Simulation summary

LiCaBN₂ [I-4m2] | DFT-PBEsol | lowest optical phonon at the zone centre (negative if imaginary): 115.6 cm⁻¹ | mean electronic relative permittivity: 3.203 | long-wavelength refractive index (mean over directions): 1.790 | birefringence (extraordinary less ordinary index): 0.195
Bi₂Sc₂STe₅ [R3m] | r²SCAN+rVV10 | volume: 31 Å³ per atom
LaPdMnGe2 [I-4m2], at 10 GPa | DFT-PBEsol | change in volume: -7.526 %
AgBSeS [Cc] | DFT (LDA) | volume: 19 Å³ per atom
Mg₂TeO₅ [Cmcm] | SevenNet-0 (machine-learned potential) | shear modulus (Hill average): 55.25 GPa | Young's modulus (Hill average): 143.4 GPa | Poisson's ratio (Hill average): 0.298 | longitudinal speed of sound in a polycrystal: 6.749 km/s | transverse speed of sound in a polycrystal: 3.621 km/s | elastic Debye temperature: 517.1 K
CaAu₂GeS₄ [I222] | DFT-HSE06 (remark: without LO-TO splitting) | highest zone-center phonon frequency: 390 cm⁻¹
A15 V₃Ga [Pm-3n] | vdW-DF3-opt1 | volume: 13 Å³ per atom
Cd4SSe3 [Pmn21] | optPBE-vdW | formation energy: -0.6 eV per atom